{"formula": "tetragonal NiRuSc2", "sg": "P4/mmm, tetragonal", "xc": "r2SCAN meta-GGA", "lattice parameter along the a axis [angstrom]": 3.199, "c [angstrom]": 6.233}
{"formula": "Pd3Se4", "sg": "C2/m", "xc": "r2SCAN meta-GGA", "average DOS within approximately ±0.4 eV of the Fermi level [states/eV per atom]": 0.483, "polycrystalline shear modulus in the Voigt-Reuss-Hill approximation [GPa]": 23.99, "Young's modulus E in the Hill approximation [GPa]": 65.46, "ν (Hill average)": 0.364, "aggregate compressional wave velocity VP [km s⁻¹]": 3.834, "speed of sound (shear waves, polycrystal) [km s⁻¹]": 1.772}